{"formula": "rutile MgF2", "case": "point defect B_F", "xc": "r²SCAN", "remark": "this charge state isn't settled", "distance from the B atom to its nearest neighbour, F (charge +2) [Å]": 1.48, "displacement of the B atom from the lattice site (charge +2) [Å]": 1.65, "distance from the B atom to its nearest neighbour, Mg (charge -1) [Å]": 2.17, "displacement of the B atom from the lattice site (charge -1) [Å]": 0.52, "distance from the B atom to its nearest neighbour, Mg (charge -2) [Å]": 2.21, "displacement of the B atom from the lattice site (charge -2) [Å]": 1.24}
{"formula": "rhombohedral AlF3", "case": "point defect B_F", "xc": "DD-RSH-CAM", "remark": "this charge state isn't settled", "distance from the B atom to its nearest neighbour, F (charge 0) [Å]": 1.69, "displacement of the B atom from the lattice site (charge 0) [Å]": 0.75, "distance from the B atom to its nearest neighbour, Al (charge -1) [Å]": 2.00, "displacement of the B atom from the lattice site (charge -1) [Å]": 0.56, "distance from the B atom to its nearest neighbour, Al (charge -2) [Å]": 2.01, "displacement of the B atom from the lattice site (charge -2) [Å]": 0.76}